DFT results

* WNb (Pm-3m): PET-OMat-S (machine-learned potential) energy relative to the Cmmm order 12.64 meV/atom
* ordered Hf0.25Ti0.75O2 (Immm): PBE energy relative to the Cmmm order 1.759 meV/atom
* SnGe2SiO8 (Immm): PBE (remark: doubtful: it includes the strain energy of another functional's geometry) energy relative to the Cmmm order 11.99 meV/atom